Computed values

With PBEsol, we obtain for C substituting for N in H4NF (P63mc) (1 in 6) a net μ_spin per cell of 1 μ_B and a largest single-site spin moment (m_max) of 0.153 μ_B. Calculations on cubic mercury telluride (F-43m) with PBE (remark: doubtful) yield a polycrystalline longitudinal sound velocity of 2.567 km s⁻¹, a transverse sound velocity vt of the polycrystalline aggregate of 1.216 km s⁻¹ and a Debye temperature ΘD from the average sound velocity of 122.5 K. Experiment gives it a longitudinal speed of sound of 2.76 km/s (298 K) and a Debye temperature of 147.5 K. Calculations on AsGa3N2(100) (I-4m2) (d_slab = 5.3 Å) with PBE+D3(BJ) yield a calculated band gap of 0.00 eV. With PBEsol, we obtain for ordered NbAs0.5P0.5(100) (Pmm2) (d_slab = 5.1 Å) a mean NN distance of 2.489 Å, a slab thickness between the outermost nuclei of 3.340 Å and a minimum atomic pair distance r_min of 2.358 Å. Calculations on Ga2GeTe (R3m) with r2SCAN+D3(BJ) yield a DOS within ~0.2 eV of EF of 0.026 states/eV per atom. With PBE, we obtain for Al3AsP2 (P3m1) an a-axis lattice constant of 3.949 Å, a lattice parameter c of 9.674 Å, a density of 2.768 g/cm^3, a mean NN distance of 2.401 Å and a minimum atomic pair distance r_min of 2.387 Å. Calculations on Sn substituting for Mn in InMnO3 (P63/mmc) (25% Sn) with LDA (remark: not the ground state) yield a net μ_spin per cell of 11.44 μ_B and a largest single-site spin moment (m_max) of 3.483 μ_B. With r2SCAN, we obtain for the (11-20) surface of HfZr3 (P-6m2) (7.9 Å film) a DOS within ~0.2 eV of EF of 0.778 states/eV per atom.